Within r2SCAN+U shifted to the HSE06 gap, SrMo3O14P2 (P21/m, #11) is found to have a computed onset above band gap of 0.34 eV, an onset of direct absorption at 10 per μm of 3.51 eV, a direct absorption at 589 nm of 0.00 per μm and an efficiency of an ideal solar cell 0.5 μm thick by direct absorption of 8.0 %. AuRbCsAs (P21/m, #11) was studied in r2SCAN+rVV10 shifted to the HSE06 gap, where its computed onset above band gap equals 0.22 eV, its onset of direct absorption at 10 per μm equals 2.35 eV, its direct absorption at 589 nm equals 2.4 per μm and its efficiency of an ideal solar cell 0.5 μm thick by direct absorption equals 23.5 %. GaAl2Te3 (C2/m) was studied in r2SCAN+rVV10 shifted to the HSE06 gap, where its computed onset above band gap equals 0.37 eV, its onset of direct absorption at 10 per μm equals 3.08 eV, its direct absorption at 589 nm equals 0.36 per μm and its efficiency of an ideal solar cell 0.5 μm thick by direct absorption equals 15.1 %. Within r2SCAN shifted to the HSE06 gap + spin-orbit coupling, Sr2MgBiSb (Cmc21) is found to have a computed onset above band gap of 0.31 eV, an onset of direct absorption at 10 per μm of 1.99 eV, a direct absorption at 589 nm of 14 per μm and an efficiency of an ideal solar cell 0.5 μm thick by direct absorption of 20.5 %. Within r2SCAN+rVV10 shifted to the HSE06 gap, Gd4Se3S4 (C2/m, #12) is found to have a computed onset above band gap of 0.30 eV, an onset of direct absorption at 10 per μm of 3.27 eV, a direct absorption at 589 nm of 0.00 per μm and an efficiency of an ideal solar cell 0.5 μm thick by direct absorption of 5.0 %. Within r2SCAN+U shifted to the HSE06 gap, SrCoCmO4 (I4mm, #107) is found to have a computed onset above band gap of 0.32 eV, an onset of direct absorption at 10 per μm of 3.41 eV, a direct absorption at 589 nm of 0.00 per μm and an efficiency of an ideal solar cell 0.5 μm thick by direct absorption of 5.6 %. Within r2SCAN+rVV10 shifted to the HSE06 gap, I-Cu2WS4 (I-42m) is found to have a computed onset above band gap of 0.36 eV, an onset of direct absorption at 10 per μm of 2.90 eV, a direct absorption at 589 nm of 0.00 per μm and an efficiency of an ideal solar cell 0.5 μm thick by direct absorption of 7.3 %. Within r2SCAN+rVV10 shifted to the HSE06 gap, CmTeCl (P4/nmm, #129) is found to have a computed onset above band gap of 0.47 eV, an onset of direct absorption at 10 per μm of 2.30 eV, a direct absorption at 589 nm of 3.1 per μm and an efficiency of an ideal solar cell 0.5 μm thick by direct absorption of 16.7 %.